With r²SCAN+rVV10 with HSE06 band edges, we obtain for SnSe(100) (Pnma)/hexagonal MoTe2(0001) a hole barrier from the film into the substrate of 0.394 eV and an electron barrier from the substrate into the film of 0.168 eV. Calculations on cubic BN(110)/tetragonal CdZnTe2(100) [zincblende (110)] with r²SCAN+rVV10 with HSE06 band edges yield a hole barrier from the film into the substrate of -2.30 eV and an electron barrier from the substrate into the film of 1.97 eV. Calculations on P41212 MgAs4(100) on F-43m ZnSe(110) with r²SCAN+rVV10 with HSE06 band edges yield a hole barrier from the film into the substrate of 1.03 eV and an electron barrier from the substrate into the film of 0.0892 eV. With r²SCAN+rVV10 with HSE06 band edges, we obtain for tetragonal AlGaAs2(100) [zincblende (110)]/cubic Ca3BiN(110) a hole barrier from the film into the substrate of -1.67 eV and an electron barrier from the substrate into the film of -0.631 eV.